Simulation summary

## amorphous InGaZnO4 quenched at 3 K/ps, nearest metal to an H on metal at an O vacancy holding one H (charge +1)
LAK ΔSCF on r2SCAN geometries results
remark: not checked against measurements; a learned potential made the glass; without the cell's charged background, about 0.2 eV higher per unit of positive charge; some sites include a lasting rearrangement of the glass
Ga 2p BE shift vs. the defect-free film's Ga mean (average of 10 Ga sites): 0.23 eV
minimum Ga 2p core-level shift (CLS) across 10 Ga sites, referenced to the mean Ga binding energy in the defect-free film: -0.09 eV
Ga 2p core-level binding energy shift relative to the Ga average in the defect-free film (maximum over 10 sites where the atom is Ga): 0.61 eV